{"compound": "PbSnCo", "space_group": "No. 46", "method": "GGA-PBEsol", "remark": "doubtful: the cell and its end members may not have kept one structure", "energy of mixing from CoSn2 and CoPb2 in the I4/mcm structure [meV/atom]": 23.00}